DFT results

r2SCAN+rVV10 gives CH3F adsorbed on bare Rh(111) (coverage 1.01 per nm², intact) a net charge of the adsorbed species by Bader partitioning of -0.02 e and a Φ(with adsorbate) − Φ(without adsorbate) of -0.61 eV.
DFT (LDA) gives anatase-phase TiO2 (film with -1% equibiaxial strain in the (112) plane, C2/c symmetry, undistorted anatase axes ordered a ≤ b) (remark: the same calculation in PBEsol on the r2SCAN+rVV10 structure missed its lab check) an optical relative permittivity parallel to a of 6.91, an ε∞ along b of 6.91 and a clamped-ion dielectric constant in the c direction of 6.27.
DFT-HSE06 gives Fe3Al2Si4 (space group Cmcm) (r2SCAN structure, axes a < c < b) a vF (Fermi-surface average) of 7.35 ×10⁵ m/s.
DFT (LDA) predicts that anatase TiO2 co-doped with 2 Sc and 1 W on Ti sites per 8 formula units (lowest-energy configuration found, relaxed at zero stress, space group Cm, ideal anatase axes a ≤ b, single domain, clamped, 0 K) (remark: the same calculation in r2SCAN+rVV10 missed its lab check; functionals disagree over twofold along one direction; functionals disagree on whether it's polar; the cell is polar, so this may be a frozen ferroelectric's response) has a smallest eigenvalue of the static dielectric tensor of 20.4, an intermediate principal static dielectric constant of 55.6 and a highest principal value of the static permittivity tensor of 81.5.
HSE06 (partly with r2SCAN force constants) + T-matrix and Boltzmann transport predicts that Hf on C's site in C (space group Fd-3m) (neutral) (remark: the same calculation in r2SCAN missed its lab check; from a small supercell, whose images affect the defect strongly) has a defect density threshold for 10% suppression of κph at T = 300 K of 6.6e+17 per cm³ and a defect density threshold for 50% suppression of κph at T = 300 K of 1.1e+19 per cm³.
transition-state theory on rev-vdW-DF2//r2SCAN+rVV10 predicts that the etch step PF3(g) → F (on 1 Hf) + PF2 (on 1 O) (PF3 breaking its P-F bond) on bare amorphous HfO2 (1.19 nm² cell) (remark: not checked against measurements; a lower path may exist; one patch of a glass that a learned potential made) has a log10 of the reaction rate per free site (s⁻¹) from the gas at 1 Torr and 600 °C of 3.9, a log10 k (k in s⁻¹) at 25 °C, starting from the adsorbed state of 9.7, a log10 k (k in s⁻¹) at 250 °C, starting from the adsorbed state of 10.8 and a log10 k (k in s⁻¹) at 600 °C, starting from the adsorbed state of 11.4.
HSE06 on r2SCAN geometries gives an O atom (bonded to 3 Ga; 3.10 Å from the defect) at an O vacancy (charge +2; the missing O was bonded to 3 Ga; nearest metals Ga at 2.1 Å, Ga at 2.1 Å, Ga at 2.3 Å, Ga at 2.7 Å and Ga at 3.1 Å) in Ga2O3 in the amorphous state (remark: such values missed their lab check; a learned potential made the glass) a ¹⁷O quadrupole coupling C_Q (eQV_zz/h) of 4.02 MHz.
harmonic transition-state theory on RPBE//rev-vdW-DF2 gives the reaction AlH2(EtCp)* → AlH(EtCp)* + H* on Al/Ni-terminated NiAl(110) (remark: no saddle, as the path falls straight to the products) a decadic logarithm of the forward rate coefficient in s⁻¹ at 200 °C of 10.4, a decadic logarithm of the forward rate coefficient in s⁻¹ at 300 °C of 10.6, a decadic logarithm of the forward rate coefficient in s⁻¹ at 400 °C of 10.7, a log10 of the reverse rate coefficient in s⁻¹ per surface site at 300 °C, for unit coverages of the reacting species of 10.9 and a log10 of the reaction probability per gas-surface collision at 300 °C of 0.0.
RPBE-D3//r2SCAN+rVV10 predicts that H2S adsorbed on fluorinated wurtzite ZnO(0001), with 5.6 bridging F per nm² (coverage 0.92 per nm², intact) (remark: not checked against measurements; the slab has an unscreened polarization field; at best metastable, as a reacted form is lower in r2SCAN+rVV10) has a binding energy to the surface (negative if bound) of -0.84 eV.
harmonic transition-state theory on r2SCAN+rVV10//rev-vdW-DF2 gives the reaction Ru(dmpd)2* → Ru(CH3C(CH)CHC(CH2)CH3)(dmpd)* + H* on Ru(0001) precovered with 5.0 H per nm² (1.59 nm² cell, dmpd: 2,4-dimethylpentadienyl) (remark: the same calculation in rev-vdW-DF2 missed its lab check on clean surfaces' barriers; the search may have missed a lower arrangement of the layer; the barrier may be too low, as DFT didn't follow the whole path; any barrier to entering the layer is left out; no saddle, as the path falls straight to the products; may be too fast, as any rise to the separated fragments isn't counted) a base-10 logarithm of the reaction probability per incident gas molecule at 300 °C, if not blocked by the layer of 0.0.
rev-vdW-DF2 predicts that the band of the Si-H stretch of SiH bonded to two Cl and Si (one mode per cell) at the reacting site after the step SiH2Cl2(g) → SiHCl2* + H* (at two bonded surface atoms (bare Si and bare Si)) on Si(110) covered with hydrogen except at the reacting site (supercell cross-section 1.3 nm²) (remark: the product may have lower forms) has a mean bond length ⟨r⟩ of the stretching bonds of 1.487 angstrom.
ωB97M-V//ωB97X-D3(BJ) gives the silyl-transfer reaction TiI4 + Si2Cl6 → Ti(SiCl3)I3 + SiCl3I in the gas phase (remark: not checked against measurements) an enthalpy barrier at 298 K with respect to the free reactants on the singlet potential energy surface of 219.4 kJ mol⁻¹.
r2SCAN+rVV10 gives wurtzite Al0.67Sc0.33N with La on 16.7% of the cation sites ((0001) film at -3% biaxial strain, one quasi-random Al24Sc16La8N48 cell) (remark: this method missed its lab check) an optical dielectric constant normal to the c-axis of 5.87 and an electronic dielectric constant along [0001] of 5.96.
DFT-PBEsol gives a random distribution of Cl on the C sublattice of tantalum(IV) carbide (TaC) (space group Fm-3m) (6% of C sites, equivalent to 2.9 per 100 total lattice sites) a theoretical density of 14.3 g/cm3 and a relative volume difference from the pristine crystal with the same number of sites (uncertain by 0.5 percentage points or more) of 3.0 %.
CCSD(T)//ωB97X-D3(BJ) predicts that gaseous TiCl2(NH3) (name: amminedichlorotitanium) (remark: not checked against measurements; a ground state's spin is unsure) has an EA (adiabatic) of 0.50 eV and an anion vertical detachment energy of 0.56 eV.
DFT-HSE06 gives V_N near the Si4O5N2/Si(001) interface (in a-Si4O5N2 2.1 Å from interface 1, at a site bound to 3 Si, Fermi energy at the Si valence-band edge, against the isolated N2 molecule) (remark: one site in one model; includes a wider rearrangement of the stack; not converged with the cell's size; not checked against measurements) a formation energy for a defect charge of -1 of 4.64 eV.
DFT-PBEsol gives an isolated Nb adatom on 2 ML of pseudomorphic Nb on Ta(110) (remark: the same calculation in r2SCAN+rVV10 missed its lab check on metal adatoms; functionals disagree on its spin; the added element's arrangement is assumed) an adatom adsorption energy E_ads (gas-phase atom as zero, negative if bound) of -6.125 eV.
r2SCAN+rVV10 predicts that SiMe3(NEt2) adsorbed on Si0.5Ge0.5(100)-(2×1), with one H on each dimer atom (coverage 0.82 × 10¹⁴ cm⁻², molecular state) (remark: one random arrangement of the alloy) has a surface deformation energy of 0.00 eV, an E_def(adsorbate) of 0.00 eV, an interaction energy of the deformed adsorbate and surface of -0.56 eV and a nonlocal correlation contribution to the adsorption energy (dispersion) of -0.45 eV.
r2SCAN on PBEsol geometries gives a random distribution of Ru on the Si sublattice of ruthenium monosilicide (RuSi) (space group Pm-3m) (12% of Si sites, equivalent to 6.1 per 100 total lattice sites) a density of states at the Fermi level of 0.29 states/(eV atom).
PBEsol on r2SCAN geometries gives an added Li atom in a-Ta36Si14N50 (geometry-optimized from the largest cavities, site average) (remark: not checked against measurements; a learned potential made the glass; the glass settled further at some sites) an E_sol (ref. bulk Li) of -1.24 eV.
harmonic transition-state theory on optB88-vdW//rev-vdW-DF2 gives H2O2(ads) → OOH(ads) + H(ads) on the Cu(111) surface (remark: the same calculation in rev-vdW-DF2 missed its lab check on barriers; a lower path, on which other bonds change too, may exist) a decadic logarithm of the forward rate coefficient in s⁻¹ at 200 °C of 4.2, a decadic logarithm of the forward rate coefficient in s⁻¹ at 300 °C of 5.5, a decadic logarithm of the forward rate coefficient in s⁻¹ at 400 °C of 6.4, a log10 of the reverse rate coefficient in s⁻¹ per surface site at 300 °C, for unit coverages of the reacting species of 5.3 and a log10 of the reaction probability per gas-surface collision at 300 °C of -6.2.
RPBE predicts that diffusion of the Al vacancy along the Σ7 (321)[-111] symmetric tilt grain boundary in CsCl-type RuAl (remark: not checked against measurements; not relaxed in its magnetic state) has an E_segr vs the same defect in bulk RuAl (<0 = bound) of -1.41 eV.
ωB97M-V/SMD//B3LYP-D4 gives the aqueous cleavage of the Ge-Si bond of GeF3-SiH3 (a cluster model of SiGe) by F⁻ (3 further explicit waters, etchant at 1 mol/L, associative path) (remark: this method missed its lab check; the change with temperature is unreliable; ωB97M-V's barriers for Ge and SiGe are far above those from measured etch rates) an overall free-energy barrier ΔG‡ (80 °C, largest climb from the reactants or any earlier minimum) of 162.0 kJ mol⁻¹ and a lg(k/s⁻¹) per bond from Eyring theory at 80 °C and c(etchant) = 1 mol/L of -11.1.
PBE0-D3(BJ)/SMD//B3LYP-D4 with 12 explicit outer waters gives [Cu(H2O)4]⁺(aq) + C2H8N2(aq) ⇌ [Cu(C2H8N2)(H2O)]⁺(aq) + 3 H2O (ligand, in any protonation state: ethylenediamine) (remark: the same calculation in ωB97M-V/SMD missed its lab check; the method's mean absolute error on like measurements is 2.2 log units; a structure keeps a stray imaginary mode) a base-10 logarithm of the binding constant K at 25 °C of 8.1.